Compound	Symmetry	Theory	Result
Ac2MgVO6	R-3, no. 148	r2SCAN+U	magnitude of the O quadrupole coupling constant 0.815 MHz; max. NQR freq. (O) 0.228 MHz
Cs2LiTaSe4	Fddd	r2SCAN+rVV10	magnitude of the Li quadrupole coupling constant 0.045 MHz; max. NQR freq. (Li) 0.023 MHz; main component Vzz of the EFG tensor at Ta -3.51 ×10²¹ V/m²; (Vxx − Vyy)/Vzz at the Ta site 0.85; magnitude of the Ta quadrupole coupling constant 269 MHz; max. NQR freq. (Ta) 53.2 MHz
Ti2Co5GaB2	P4/mbm, no. 127	r2SCAN	magnitude of the Ga quadrupole coupling constant 12.7 MHz; max. NQR freq. (Ga) 6.34 MHz; main component Vzz of the EFG tensor at B -0.28 ×10²¹ V/m²; (Vxx − Vyy)/Vzz at the B site 0.70; magnitude of the B quadrupole coupling constant 0.271 MHz; max. NQR freq. (B) 0.146 MHz
LaZrSb	I4/mmm	r2SCAN+rVV10	magnitude of the Zr quadrupole coupling constant 4.47 MHz; max. NQR freq. (Zr) 1.20 MHz; main component Vzz of the EFG tensor at Sb 2.47 ×10²¹ V/m²; (Vxx − Vyy)/Vzz at the Sb site 0.00; magnitude of the Sb quadrupole coupling constant 32.5 MHz; max. NQR freq. (Sb) 9.75 MHz
PdCu3Au3	R-3, no. 148	r2SCAN	magnitude of the Cu quadrupole coupling constant 7.76 MHz; max. NQR freq. (Cu) 4.17 MHz
C11H10Cl2CuIN2S2	P-1, no. 2	r2SCAN+rVV10	magnitude of the I quadrupole coupling constant 449 MHz; max. NQR freq. (I) 130 MHz
Sr2Pd4Bi3As	P-4m2, no. 115	r2SCAN	magnitude of the As quadrupole coupling constant 66.4 MHz; max. NQR freq. (As) 33.2 MHz
LaMg2Cu2	C2/m, no. 12	r2SCAN	magnitude of the Mg quadrupole coupling constant 6.85 MHz; max. NQR freq. (Mg) 2.05 MHz; main component Vzz of the EFG tensor at Cu 5.84 ×10²¹ V/m²; (Vxx − Vyy)/Vzz at the Cu site 0.05; magnitude of the Cu quadrupole coupling constant 31.1 MHz; max. NQR freq. (Cu) 15.5 MHz
BaMgAg2Zn	Imm2, no. 44	r2SCAN	magnitude of the Mg quadrupole coupling constant 2.79 MHz; max. NQR freq. (Mg) 0.826 MHz; main component Vzz of the EFG tensor at Zn -2.50 ×10²¹ V/m²; (Vxx − Vyy)/Vzz at the Zn site 0.22; magnitude of the Zn quadrupole coupling constant 7.38 MHz; max. NQR freq. (Zn) 2.19 MHz
ordered Sr0.5Ca0.5SnS2	P2/m, no. 10	r2SCAN+rVV10	magnitude of the Ca quadrupole coupling constant 0.247 MHz; max. NQR freq. (Ca) 0.051 MHz
NbNi2Pt2	C2/c, no. 15	r2SCAN	magnitude of the Ni quadrupole coupling constant 9.89 MHz; max. NQR freq. (Ni) 5.00 MHz
FeAgZn	P4/nmm, no. 129	r2SCAN	magnitude of the Zn quadrupole coupling constant 2.25 MHz; max. NQR freq. (Zn) 0.676 MHz